First-principles data

Calculations on Hg35CdO35(O3) (space group No. 1) with derived from HSE06, and from the study of doping limits (r2SCAN, against HSE06's band edges) yield a span between the two doping limits of 0.40 eV.

Calculations on KAgCuNbSe4 (space group Ama2) with derived from HSE06, and from the study of doping limits (r2SCAN+rVV10, against HSE06's band edges) yield a span between the two doping limits of 1.10 eV.

Calculations on Zn2AlSiPSe4 (space group No. 21) with derived from HSE06, and from the study of doping limits (r2SCAN, against HSE06's band edges) yield a span between the two doping limits of 0.91 eV.

Calculations on NaSi2P3 (space group No. 15) with derived from HSE06, and from the study of doping limits (r2SCAN, against HSE06's band edges) yield a span between the two doping limits of 1.56 eV.

Calculations on LiAgCuMg4In2AlS10 (space group P21) with derived from HSE06, and from the study of doping limits (r2SCAN, against HSE06's band edges) yield a span between the two doping limits of 0.97 eV.

With derived from HSE06, and from the study of doping limits (r2SCAN+rVV10, against HSE06's band edges), we obtain for Li4ZnGe2Te3S4 (space group No. 5) a span between the two doping limits of 0.37 eV.

With derived from HSE06, and from the study of doping limits (r2SCAN+rVV10, against HSE06's band edges), we obtain for Al8Sb2Te9 (space group No. 4) a span between the two doping limits of 0.63 eV.

Calculations on MgMoN2 (space group No. 194) with derived from HSE06, and from the study of doping limits (r2SCAN, against HSE06's band edges) yield a span between the two doping limits of 3.37 eV.